Calculated properties

crystal, space group, method, transverse elastic wave velocity in the polycrystal [km s⁻¹], ΘD (elastic) [K]
Cu4Mg2TiSnS2Te6, Cm, PET-OMat-S (machine-learned potential), 1.810, 201.4
KTl2Br3, Immm, GGA-PBEsol, 1.181, 120.1
ZrTi3Pt4Pd8, I4/mmm, PET-OMAD-S (machine-learned potential), 2.741, 370.4
LaSeO3F, P21/m, GGA-PBEsol, 1.873, 233.9
Ca2Mg3InZn8, P-4m2, PET-MAD-S 1.6 (machine-learned potential), 2.219, 276.8
Ca2Y3LuO8, Cm, MACE-MPA-0 (machine-learned potential), 2.871, 395.9
SrCaPd6Ga, Cm, PET-OMAD-S (machine-learned potential), 2.003, 255.5
Nb4Pd3PtGe4, Pm, PET-OMat-S (machine-learned potential), 2.598, 342.9